* SrMg₂PtSi (No. 107): r2SCAN zz component of the Sr electric-field-gradient tensor in its principal axis system 6.59 ×10²¹ V/m², quadrupole asymmetry parameter for strontium 0.00, unsigned quadrupole coupling constant (QCC) of Sr 48.6 MHz, highest Sr NQR frequency 8.10 MHz, zz component of the Mg electric-field-gradient tensor in its principal axis system -0.78 ×10²¹ V/m², quadrupole asymmetry parameter for magnesium 0.82